At the r2SCAN+rVV10 level, the (021) surface of Ba3O in Cmme (ending in Ba over Ba and Ba) shows a work function of 2.47 eV.
At the r²SCAN level, the (11-21) surface of hexagonal Y₃Mg₃AgAu₂ intermetallic in P-62m, no. 189 (terminated by 2 Au, with 2 Y beneath) shows a work function of 3.52 eV.
According to r²SCAN, the (C_O–Zr_Ga) defect complex in β-gallium oxide has a metastable transition level above valence band (+3/+2) of 0.92 eV, a metastable transition level above valence band (+2/+1) of 1.09 eV, a metastable transition level above valence band (+1/0) of 2.43 eV and a metastable transition level above valence band (0/-1) of 2.30 eV.
At the r²SCAN level, the (010) surface of orthorhombic dicobalt carbide (Co₂C) in Pnnm, no. 58 (Co-terminated, with C beneath) shows a surface energy of 2.37 J/m2.
At the HSE level, the (F_O–Va_In) defect complex in bixbyite indium oxide in Ia-3, no. 206 (remark: the host may rearrange around F_O–v_In(+1)) shows a net spin moment (charge +1) of 1 μB.
At the r2SCAN with HSE06 band edges level, interstitial H in Pb4O(BO3)(PO4) in P21/c shows a transition level above valence band (+1/-1) of 2.55 eV and a transition level below conduction band (+1/-1) of 1.36 eV.
According to r2SCAN with HSE06 band edges, the Yᵢ defect in hexagonal yttrium oxide in P-3m1, no. 164 (growth conditions most conducive to defect formation) has a formation energy with Fermi level in mid gap of 1.04 eV.
According to r2SCAN+rVV10, the (11-1) surface of monoclinic Cu₂CdGeTe₂Se₂ in C2, no. 5 (CuSe-terminated, with CuTe beneath) has a work function of 5.41 eV.
At the r²SCAN level, the (111) surface of D03 Fe₃Ge (terminated by half a layer of Ge, with Fe beneath) shows a work function of 4.55 eV.
At the r²SCAN level, the (10-11) surface of NiAs-type RhBi (terminated by half a layer of Rh, with Bi beneath) shows a surface energy of 0.78 J/m2.
According to r2SCAN+rVV10 with HSE06 band edges, the Se_Te defect in orthorhombic ZrGeTe₄ in Cmc2₁, no. 36 (Wyck. 4a, frac. coords. 0 0.22 0.42, most defect-favoring growth limit) has a formation energy with Fermi level at valence band top (charge 0) of 0.04 eV.
At the r2SCAN with HSE06 band edges level, interstitial H in In2MoO6 in P42/mnm (remark: further charges may be stable; Its formation energy is below zero at every Fermi level, so either the crystal takes up this defect in bulk, or a competing phase that would limit it isn't listed) shows a zero phonon line (hole capture at charge 0) of 2.14 eV, a relaxation energy (hole capture at charge 0) of 0.57 eV, a mean phonon energy (hole capture at charge 0) of 82 meV, a lower bound on the Huang Rhys factor (hole capture at charge 0) of 6.9, a classical barrier to nonradiative capture (hole capture at charge 0) of 1.09 eV and an emission peak if radiative (hole capture at charge 0) of 1.57 eV.